First-principles data

BLYP predicts that RuNi3Al4 [P4/mmm] (remark: doubtful: it includes the strain energy of another functional's geometry) has a formation energy per atom of -0.64 eV per atom. TPSS gives BaCl2HgO2Pb [No. 8] (remark: doubtful: it includes the strain energy of another functional's geometry) a formation energy per atom of -1.56 eV per atom. DFT-r2SCAN predicts that CdLi2O4Pb [No. 74] (ordered Imma structure with 62% unlike-atom pairs) has a formation energy per atom of -1.40 eV per atom. DFT-HSE06 predicts that AlHf5 [No. 189] (remark: doubtful: it includes the strain energy of another functional's geometry) has a formation energy per atom of -0.12 eV per atom. rVV10 predicts that RbRhS2 [No. 166] (remark: doubtful: it includes the strain energy of another functional's geometry) has a formation energy per atom of -0.86 eV per atom. SevenNet-0 (machine-learned potential) predicts that Sc2Re2BC2 [P1] has a formation energy per atom of -0.43 eV per atom. DFT (LDA) gives Cd2SnCuS4 [Imm2] (remark: doubtful: it includes the strain energy of another functional's geometry) a formation energy per atom of -0.30 eV per atom. DFT-HSE06 gives CNP2Sc3Si [No. 6] (remark: doubtful: it includes the strain energy of another functional's geometry) a formation energy per atom of -1.01 eV per atom. MS-B86bl gives ordered ZrS0.5Se1.25Te0.25 [No. 156] (remark: doubtful: it includes the strain energy of another functional's geometry) a formation energy per atom of -1.33 eV per atom. DFT-r2SCAN gives Ge2HfO8Si [No. 65] a formation energy per atom of -2.54 eV per atom. r2SCAN+SOC predicts that Ba5AgZn4 [P4/mmm] has a formation energy per atom of -0.17 eV per atom. DFT (LDA) predicts that CaZn2O3 [Immm] has a formation energy per atom of -2.28 eV per atom.